First-principles data

Calculations on BaPt<sub>4</sub>Al<sub>6</sub> [#187] with r²SCAN yield an a of 7.346 Å and a unit-cell edge length c of 4.130 Å.
With r²SCAN, we obtain for a Lu-for-Mg substitution in chalcopyrite MgSiAs<sub>2</sub> [#122] (1 in 16) an a of 5.943 Å, a unit-cell edge length c of 10.64 Å, an average distance from the impurity site to the 4 nearest atoms of 2.716 Å and a change in average atomic volume of 0.487 %.
Calculations on TiPtSe<sub>3</sub>Te [#8] with r2SCAN+D3(BJ) yield an a of 13.95 Å, a b lattice parameter of 3.646 Å, a unit-cell edge length c of 6.144 Å, a mass per unit volume of 7.188 g/cc, a mean nearest-neighbour (NN) spacing of 2.504 Å and a mean Ti–neighbor distance (8 nearest neighbors) of 2.753 Å.
Calculations on Zn substituting for Pd in Rh2Pd [P-3m1] (1 in 9) with r²SCAN yield an a of 2.704 Å, a unit-cell edge length c of 6.657 Å, an average distance from the impurity site to the 12 nearest atoms of 2.703 Å and a change in average atomic volume of -0.406 %.
With r²SCAN, we obtain for Al substituting for Ga (6-fold site) in Y3Cu2Ga9 [C2/m] (1 in 18) (remark: doubtful: the cells may differ in a second way, such as a distortion that only some of them made, so their differences needn't come from the stated change) an a of 12.82 Å, a b lattice parameter of 9.907 Å, a unit-cell edge length c of 4.159 Å, an average distance from the impurity site to the 6 nearest atoms of 2.660 Å and a change in average atomic volume of 0.304 %.
Calculations on MnPd<sub>7</sub> [#225] with PBEsol (remark: not the ground state) yield an a of 7.740 Å.
Calculations on a Mo-for-W substitution in epsilon-Fe2N-type W<sub>2</sub>C (1 in 18) with r²SCAN yield an a of 5.224 Å, a unit-cell edge length c of 4.747 Å, an average distance from the impurity site to the 3 nearest atoms of 2.116 Å and a change in average atomic volume of -0.011 %.
With r²SCAN, we obtain for Mn substituting for In (6-fold site) in brownmillerite Sr2In2O5 [Ima2] (1 in 8) an a of 16.20 Å, a b lattice parameter of 5.932 Å, a unit-cell edge length c of 5.717 Å, an average distance from the impurity site to the 6 nearest atoms of 2.068 Å and a change in average atomic volume of -2.179 %.